{"compound": "amorphous InGaZnO4 of low density (5.53 g/cm³)", "system": "Ga atom (neighbours O at 1.80, 1.82 and 1.95 Å; H at 1.59 Å; nearest metal Zn at 3.00 Å; 1.59 Å from the defect) at an O vacancy holding one H (charge -1; as H on metal; the missing O was bonded to 1 Ga and 2 Zn; nearest metals Ga at 1.8 Å, Zn at 2.1 Å, Zn at 2.6 Å, In at 2.9 Å and Ga at 3.1 Å)", "method": "LAK ΔSCF on r²SCAN geometries", "remark": "not checked against measurements; a learned potential made the glass; the structure isn't a minimum in HSE06; it may ionize in a larger cell; metals trap two of the electrons, and in HSE06 such forms are almost never as stable as charge +1; includes a lasting rearrangement of the glass; without the cell's charged background, about 0.2 eV higher per unit of positive charge", "XPS chemical shift ΔE_b of the Ga 2p level relative to its mean in the defect-free film [eV]": -0.14}